Calculated properties

r²SCAN+rVV10 run on monoclinic CeCs3La2S6 (space group C2/m) finished: magnetic polarization J = 0.030 T
r²SCAN+rVV10 run on monoclinic Br6InIr (space group C2) finished: electron occupation of the 5s subshell per indium atom = 1.0, centroid of the occupied In 5s PDOS (E_VBM = 0) = -6.28 eV, electron occupation of the 5p subshell per indium atom = 1.5, electron occupation of the 5d subshell per iridium atom = 7.6, centroid of the occupied Ir 5d PDOS (E_VBM = 0) = -2.23 eV, electron occupation of the 4p subshell per bromine atom = 5.2
r²SCAN+rVV10 shifted to the HSE06 gap run on rhombohedral AuCs3Se2 (space group R-3c) finished: static refractive index n(0) = 1.98, high-frequency relative permittivity = 3.92, refractive index at 589 nm = 2.08, static electronic birefringence = 0.272, birefringence at a wavelength of 589 nm = 0.340, Abbe no. = 13
r2SCAN run on tetragonal GeNi5Sn (space group P4/mmm) finished: principal EFG component Vzz at the Sn site = -3.28 ×10²¹ V/m², EFG asymmetry parameter η at the Sn site = 0.00, principal EFG component Vzz at the Ge site = 1.75 ×10²¹ V/m², EFG asymmetry parameter η at the Ge site = 0.00, magnitude of the Ge quadrupole coupling constant = 8.30 MHz, highest zero-field quadrupole resonance frequency of the Ge nuclei = 1.38 MHz